Calculated properties

crystal, space group, theory, magnetic moment per atom [μ_B/atom]
SeI2O6, "C2/c, no. 15", r²SCAN+rVV10, 0.00